We ran r2SCAN meta-GGA on interstitial H complexed with antisite As on the B sublattice in cubic boron monoarsenide (F4̄3m) (lowest-energy configuration for each charge state) (remark: not checked against measurements) and found that its lowest principal value of the elastic dipole (positive if it expands the crystal) (charge -1, Fermi level at the valence band top) is 17.1 eV, its middle principal value of the elastic dipole (positive if it expands the crystal) (charge -1, Fermi level at the valence band top) is 18.6 eV and its highest principal value of the elastic dipole (positive if it expands the crystal) (charge -1, Fermi level at the valence band top) is 18.6 eV.